B1 magnesium monoxide, Ar interstitial defect; DD-RSH-CAM (remark: the guest may have taken a host atom's site; this charge state isn't settled); minimum Ar–Mg interatomic distance in charge state +4: 2.33 angstrom